1. rhombohedral Be3ZnS3Se (R3m, #160): PBEsol conduction-band effective mass 0.38 mₑ
2. tetragonal Cs2AlCl5 (I4mm, #107): HSE06 conduction-band effective mass 0.56 mₑ
3. monoclinic NaAgF2 (P2_1/m, #11): PBEsol conduction-band effective mass 0.58 mₑ
4. tetragonal Pb2ScNbO6 (P4/mmm, #123): r2SCAN (remark: doubtful) conduction-band effective mass 0.47 mₑ
5. TaTe2H (R3m): SCAN conduction-band effective mass 0.41 mₑ
6. trigonal InAl3P3Sb (P3m1, #156): HSE06 (remark: doubtful) conduction-band effective mass 0.21 mₑ
7. triclinic MgInGaTe2S2 (P1, #1): TASK (remark: doubtful) conduction-band effective mass 0.36 mₑ
8. monoclinic Na2CaSnSTe3 (Cm, #8): r2SCAN conduction-band effective mass 0.51 mₑ